Simulation summary

crystal	space group	case	method	remark	magnetization M [μB per atom]
V2CoNiSi2	P-4m2	(001) plane strained biaxially by +1%	revTPSS	doubtful	0.13
KNaPuCl6	Cm	(001) plane strained biaxially by +1%	PBEsol	-	0.44
RuCo2Ni	Cm	(010) plane strained biaxially by +3%	r2SCAN	-	1.25
MnSnCl6	P312	-	PBEsol	not the ground state	0.62
Zr2IrCo	R-3m	+0.75% shear strain between [110] and [001]	BEEF-vdW	-	0.00
FeCoNi6	Pmm2	-	TPSS	-	1.04
PuTl3	Pm-3m	(111) plane strained biaxially by +3%	r2SCAN	-	0.00
MnVSe3	P2_1/m	(001) plane strained biaxially by +0.75%	r2SCAN	-	0.00
NpFe2Si2	I4/mmm	(001) plane strained biaxially by +4.5%	LDA (VWN)	-	0.57
ZrCrNb2C4	C2/m	-	PBEsol	-	0.22
UCoP2	P4/nmm	+3% uniaxial deformation along [001], cell otherwise fixed	PBEsol	-	0.53
CuFeCoSnGe	Pmma	↑↓↑↓ spin order	r2SCAN	-	0.00
CaCrRh2	P4/mmm	P = 3 GPa	LDA	-	0.32
KNiCl3	Pm-3m	in the unit cell of KHgCl3	LAK	-	0.41
CoW	Pm-3m	on the lattice of CoFe	HSE06	-	1.11
VWMoSe6	P3m1	-	r2SCAN	-	0.11